DFT results

monoclinic HfO2(-111) hydroxylated to 2.3 bridged and 2.3 terminal OH groups/nm², surface Hf atom (bonded to 6 O, and to N of the adsorbate; 1.5 Å below the adsorbate-free surface's top heavy atom; one of 2 alike) beside intact adsorbed W(NtBu)2(NMe2)2, θ = 0.57 nm⁻²; r2SCAN+rVV10 (remark: at best metastable, as a reacted form is lower); shortest bond length Hf-O: 2.02 Å; longest bond length Hf-O: 2.28 Å; bond length Hf-N (to the adsorbate): 2.31 Å